Simulation summary

Formula	Symmetry	Functional	Remark	Highest optical phonon frequency at Γ [1/cm]
BaCF	C2/m	GGA-PBEsol	without LO-TO splitting	1867
CsRbH$_{2}$Br$_{4}$	I422	GGA-PBEsol	without LO-TO splitting	1004
VMnAl$_{2}$	F$\bar{4}$3m	MACE-MPA-0 (machine-learned potential)	without LO-TO splitting	395
CaAgMgSi$_{2}$	I$\bar{4}$m2	GGA-PBEsol	without LO-TO splitting	457